Calculations on gaseous Rh(SiH3)(CO)3 (name: tricarbonyl(silyl)rhodium) with CCSD(T)//ωB97X-D3(BJ) (remark: not checked against measurements) yield a vertical ionization energy of 8.68 eV, an adiabatic ionization energy of 8.19 eV, a vertical electron affinity of 1.13 eV, an adiabatic electron affinity of 1.61 eV and an anion vertical detachment energy of 2.33 eV.
With CCSD(T)//ωB97X-D3(BJ), we obtain for gaseous As(CF3)2 (name: bis(trifluoromethyl)arsenic) (remark: not checked against measurements) a vertical ionization energy of 10.23 eV, an adiabatic ionization energy (the cation is rearranged) of 8.99 eV, a vertical electron affinity of 2.41 eV, an adiabatic electron affinity of 2.63 eV and an anion vertical detachment energy of 2.83 eV.
Calculations on gaseous La(OH)(OiPr)2 (name: hydroxodiisopropoxolanthanum) with PBE0-D3(BJ)//ωB97X-D3(BJ) (remark: not checked against measurements; an electronic state is unsure) yield a vertical ionization energy of 8.55 eV.
With ωB97M-V//ωB97X-D3(BJ), we obtain for gaseous Ti(OtBu)4 (name: tetrakis(tert-butoxo)titanium) (remark: not checked against measurements) a vertical ionization energy of 9.07 eV, an adiabatic ionization energy of 8.36 eV, an adiabatic electron affinity of 0.64 eV and an anion vertical detachment energy of 1.40 eV.
With B2GP-PLYP-D3(BJ)//ωB97X-D3(BJ), we obtain for gaseous Cu(acac)(thf) (name: (acetylacetonato)(tetrahydrofuran)copper) (remark: not checked against measurements; the double hybrid and the other functionals disagree) a vertical ionization energy of 7.53 eV.
Calculations on gaseous GaBr3(NHMe2) (name: tribromo(dimethylamine)gallium) with CCSD(T)//ωB97X-D3(BJ) (remark: not checked against measurements) yield a vertical ionization energy of 10.04 eV, an adiabatic ionization energy of 9.39 eV, an adiabatic electron affinity of 0.78 eV and an anion vertical detachment energy of 2.37 eV.
With CCSD(T)//ωB97X-D3(BJ), we obtain for gaseous Te(NEtMe)2 (name: bis(ethylmethylamido)tellurium) (remark: not checked against measurements) a vertical ionization energy of 7.79 eV.
With B2GP-PLYP-D3(BJ)//ωB97X-D3(BJ), we obtain for gaseous SbMe2(NEt2) (name: (diethylamido)dimethylantimony) (remark: not checked against measurements) a vertical ionization energy of 7.58 eV and an adiabatic ionization energy of 7.08 eV.
With r2SCAN-D4//ωB97X-D3(BJ), we obtain for gaseous Te(tBu)Cl (name: (tert-butyl)chlorotellurium) (remark: not checked against measurements) a vertical ionization energy of 7.89 eV, an adiabatic ionization energy of 7.82 eV, a vertical electron affinity of 0.46 eV, an adiabatic electron affinity of 1.60 eV and an anion vertical detachment energy of 2.54 eV.
With r2SCAN-D4//ωB97X-D3(BJ), we obtain for gaseous Hf(NMe2)3(SMe) (name: tris(dimethylamido)(methanethiolato)hafnium) (remark: not checked against measurements) a vertical ionization energy of 7.12 eV and an adiabatic ionization energy of 6.89 eV.
Calculations on gaseous VH(NHMe)3 (name: hydridotris(methylamido)vanadium) with PBE0-D3(BJ)//ωB97X-D3(BJ) (remark: not checked against measurements) yield a vertical ionization energy of 7.08 eV, an adiabatic ionization energy of 6.40 eV, an adiabatic electron affinity of 0.81 eV and an anion vertical detachment energy of 1.38 eV.
With ωB97M-V//ωB97X-D3(BJ), we obtain for gaseous Hf(NMe2)3(O2CH) (name: tris(dimethylamido)(formato)hafnium) (remark: not checked against measurements) a vertical ionization energy of 7.74 eV and an adiabatic ionization energy of 6.96 eV.
Calculations on gaseous W(CO)4(py) (name: tetracarbonyl(pyridine)tungsten) with ωB97M-V//ωB97X-D3(BJ) (remark: not checked against measurements) yield a vertical ionization energy of 6.99 eV, a vertical electron affinity of 1.10 eV, an adiabatic electron affinity of 1.50 eV and an anion vertical detachment energy of 1.73 eV.
Calculations on gaseous Cu(Me-amd)2 (name: bis(N,N'-dimethylacetamidinato)copper) with ωB97M-V//ωB97X-D3(BJ) (remark: not checked against measurements) yield a vertical ionization energy of 7.00 eV and an anion vertical detachment energy (the anion is rearranged) of 3.07 eV.
With r2SCAN-D4//ωB97X-D3(BJ), we obtain for gaseous Mg(OMe)2 (name: dimethoxomagnesium) (remark: not checked against measurements; this method's vertical and adiabatic electronic energies are in an impossible order, so at least one is poor) a vertical ionization energy of 8.54 eV and an adiabatic ionization energy of 8.58 eV.
With PBE0-D3(BJ)//ωB97X-D3(BJ), we obtain for gaseous Ti(NEt2)4 (name: tetrakis(diethylamido)titanium) (remark: not checked against measurements) a vertical ionization energy of 6.78 eV, an adiabatic ionization energy of 6.46 eV, an adiabatic electron affinity of 0.50 eV and an anion vertical detachment energy of 0.95 eV.